Calculated properties

Within r2SCAN+rVV10, a (10-11)-oriented surface of ordered Sn0.5Ge0.5Te (R-3m, rhombohedral) (top layer half a plane of Sn, then Te, from the bulk band edges) is found to have an ionisation energy of 4.18 eV.

Manganese interstitial migration in gallium monoarsenide (q = +1, unpaired electrons: 4) was studied in RPA+ on r2SCAN's orbitals, where its activation energy for 3D migration equals 0.34 eV.